ordered Ge2.5Si0.5N4 (R-3m), -1.2% uniaxial strain along [1-100] by HSE06@PBE → calculated E_gap 3.33 eV
anti-CdCl2-type Cs2O, +1.2% biaxial strain in the (0001) plane by HSE06@PBE → calculated E_gap 2.27 eV; vs experimental value: Cs2O (R-3m): band gap = 2.0 eV (n-type)